formula  space group  system  theory  remark  result
monoclinic Bi₄Pd₄Zr₃  Pm  -  r2SCAN  metallic, and in good metals electrons carry most of the heat  B/G ratio 3.29; longitudinal sound velocity 3.46 km s⁻¹; transverse acoustic velocity 1.61 km s⁻¹; average elastic wave velocity v_m 1.81 km s⁻¹; characteristic Debye temperature Θ 191 K; minimum phonon thermal conductivity 0.46 W/m-K
monoclinic Ga₂Rh₄La₃  C2/m  -  r2SCAN  -  mean atomic volume 21.1 Å^3/atom
rhombohedral PuLa₃Cs₄O₈  R3̄m  -  r2SCAN  -  theoretical electronic band gap E_g with SOC included 0.00 eV
Ni7Au  Fm-3m  -  r2SCAN  -  density of states at the Fermi level with spin-orbit coupling 1.21 per eV per atom
monoclinic NpIn₂Ca₃N₆  C2/m  -  r2SCAN  -  enthalpy of formation -0.95 eV per atom
cubic Sn₄Ni₄Sr₃  I4̄3m  119Sn Mössbauer resonance  r2SCAN  -  isomer shift at Sn nuclei (CaSnO₃ or SnO₂ standard) 1.88 mm/s; quadrupole splitting ΔE_Q of Sn 1.21 mm/s; V_zz(Sn) -14.6 ×10²¹ V/m²; EFG asymmetry parameter η at the Sn site 0.00
trigonal Nb₂TaTe₄S₂  P3m1  -  r2SCAN+rVV10  -  d(log moment)/d(log volume) 1.51; bulk modulus (K) 27.9 GPa
monoclinic Rh₈CoFe₂  C2/m  -  r2SCAN  -  highest spin moment in any atom-centred sphere 3.29 Bohr magnetons
triclinic Mo₆YSe₄S₄  P1  -  r2SCAN  -  ρλ product along the least favorable axis 105 ×10⁻¹⁶ Ω m²
orthorhombic InFe₂Th₂  Cmmm  -  r2SCAN  -  thorium 6d occupation number per atom 3.0; DOS-weighted average of E − E_F over occupied Th 6d states -2.12 eV; thorium 5f occupation number per atom 0.5; DOS-weighted average of E − E_F over occupied Th 5f states -1.37 eV; iron 3d occupation number per atom 6.7; DOS-weighted average of E − E_F over occupied Fe 3d states -2.44 eV
tetragonal GaAu₂Cu₅  I4/mmm  -  r2SCAN  -  shortest Cu–Cu bond length 2.50 angstrom; first-neighbor distance r(Cu–Ga) 2.50 angstrom; first-neighbor distance r(Cu–Au) 2.66 angstrom
monoclinic Mo₂Cs₃O₈H  C2/m  -  r2SCAN shifted to the HSE06 gap  -  photon energy at which the direct absorption coefficient reaches 1 μm⁻¹ 5.92 eV; theoretical E_onset − E_g 0.10 eV; photon energy at which the direct absorption coefficient reaches 10 μm⁻¹ 5.98 eV; direct absorption coefficient at 589 nm 0.00 per μm; ideal solar cell efficiency for a 0.5 μm thick absorber with direct absorption only 0.0 %
orthorhombic Ag₂CeSrF₈  Pmmm  -  r2SCAN shifted to the HSE06 gap  -  n_a(589 nm) 1.99; n_b(589 nm) 2.21; n_c(589 nm) 1.58
MnRhPtGa  I-4m2  -  r2SCAN  -  density of states at the Fermi level with spin-orbit coupling 0.16 per eV per atom
orthorhombic SnMn₂PbO₈  Cmmm  -  r2SCAN+U  -  V_zz(Pb) -10.1 ×10²¹ V/m²; EFG asymmetry parameter η at the Pb site 0.01; V_zz(Mn) 3.32 ×10²¹ V/m²; EFG asymmetry parameter η at the Mn site 0.82; unsigned quadrupole coupling constant (QCC) of Mn 26.5 MHz; position of the highest-frequency peak in the manganese NQR spectrum 7.21 MHz
Sc6SnS4  Cmcm  -  r2SCAN  -  shear modulus 42.9 GPa; Young modulus 112 GPa; Poisson's ratio 0.30; ρ 4.01 g/cc; bulk modulus (K) 93.5 GPa; universal anisotropy index A^U 0.84
monoclinic ZnAgCsCl₅  C2/c  -  r2SCAN+rVV10  -  VB1–VB2 splitting in the spin channel of the VBM 0.41 eV
hexagonal SnAuSm  P6₃mc  -  r2SCAN  -  C_abs/V of a small sphere in water (400–700 nm) 12 μm²/μm³; C_abs/V of a small sphere in water (700–1350 nm) 2.4 μm²/μm³
monoclinic C₁₀H₂₀N₂O₈  Pc  -  HSE06  -  theoretical minimum direct band gap 6.53 eV; theoretical electronic band gap E_g with SOC included 6.53 eV
Zr6MnSe2  P-62m  -  r2SCAN  -  avg. Im ε_inter for λ from 800 to 2500 nm 46
orthorhombic Zn₂Pt₂Mn  Cmmm  -  r2SCAN  -  ρ 13.3 g/cc
triclinic V₂La₂N₅  P1  -  r2SCAN shifted to the HSE06 gap  -  refractive index n (λ → ∞) 3.28; ε_∞ 10.8; index of refraction n for 589 nm light 3.16; birefringence Δn at long wavelengths 0.117; optical anisotropy Δn (589 nm) 0.208; photon energy at which the direct absorption coefficient reaches 1 μm⁻¹ 1.47 eV
monoclinic SnPdTe₄  P2/m  -  r2SCAN+rVV10  -  C_abs/V of a small sphere in water (400–700 nm) 18 μm²/μm³; C_abs/V of a small sphere in water (700–1350 nm) 2.7 μm²/μm³
olivine YbNaGeO₄  -  -  r2SCAN shifted to the HSE06 gap  -  refractive index n (λ → ∞) 1.65; ε_∞ 2.71; index of refraction n for 589 nm light 1.66; birefringence Δn at long wavelengths 0.025; optical anisotropy Δn (589 nm) 0.026; Abbe no. 73
CsRb2SbCl6  R3  -  r2SCAN shifted to the HSE06 gap+SOC  -  photon energy at which the direct absorption coefficient reaches 1 μm⁻¹ 4.23 eV; theoretical E_onset − E_g 0.01 eV; photon energy at which the direct absorption coefficient reaches 10 μm⁻¹ 4.23 eV; direct absorption coefficient at 589 nm 0.00 per μm; ideal solar cell efficiency for a 0.5 μm thick absorber with direct absorption only 0.0 %
Na3Y2MnSe6  C2/m  -  r2SCAN  -  magnetic moment 0.33 μB per atom
monoclinic MnLuF₇  P2₁/m  -  r2SCAN+U  -  lutetium 5d occupation number per atom 0.9; centre of gravity of the occupied Lu 5d states with respect to the top of the valence band -2.96 eV; lutetium 4f occupation number per atom 14; centre of gravity of the occupied Lu 4f states with respect to the top of the valence band -0.53 eV; manganese 3d occupation number per atom 4.5; centre of gravity of the occupied Mn 3d states with respect to the top of the valence band -3.85 eV
orthorhombic RuTaTe₄  Pmn2₁  -  r2SCAN+rVV10  -  ruthenium 4d occupation number per atom 7.4; DOS-weighted average of E − E_F over occupied Ru 4d states -2.51 eV; tantalum 5d occupation number per atom 4.0; DOS-weighted average of E − E_F over occupied Ta 5d states -2.65 eV; tellurium 5s occupation number per atom 1.8; DOS-weighted average of E − E_F over occupied Te 5s states -11.41 eV
orthorhombic NbNd₃O₇  Cmcm  -  r2SCAN  4f levels left out  theoretical minimum direct band gap 3.32 eV
orthorhombic Nb₃Ti₃B₄  Amm2  -  r2SCAN  -  Drude plasma frequency 3.69 eV; Fermi velocity v_F (rms) 2.88 ×10⁵ m/s; product of resistivity and mean free path 11.4 ×10⁻¹⁶ Ω m²; minimum plasma frequency 3.41 eV; maximum plasma frequency 4.06 eV; ρλ along the most favorable axis 9.38 ×10⁻¹⁶ Ω m²
Ba2ErCl7  P21/c  -  r2SCAN+rVV10  -  bulk modulus 37 GPa
hexagonal Cu₃Mg₂Ge  P6₃/mmc  -  r2SCAN  metallic, and in good metals electrons carry most of the heat  B/G ratio 1.63; longitudinal sound velocity 5.62 km s⁻¹; transverse acoustic velocity 3.26 km s⁻¹; average elastic wave velocity v_m 3.62 km s⁻¹; characteristic Debye temperature Θ 442 K; minimum phonon thermal conductivity 1.1 W/m-K